Simulation summary

DFT (PBE) run on ScHfCo₂ (P4/mmm, no. 123), P4/mmm order with 67% unlike pairs finished: density of states within about 0.4 eV of the Fermi level = 0.537 states/eV per atom, spin polarisation near the Fermi level = 25.73 %, largest spin moment on one atom = 0.837 μB, energy relative to the Fm-3m order = -3.500 meV/atom
DFT (PBEsol) run on Hf₃NbO₈ (Pm3̄m, no. 221), at 3 GPa (remark: doubtful: the average over energy may be far from the value at the Fermi level itself, and can even change the other way) finished: density of states within about 0.4 eV of the Fermi level = 0.325 states/eV per atom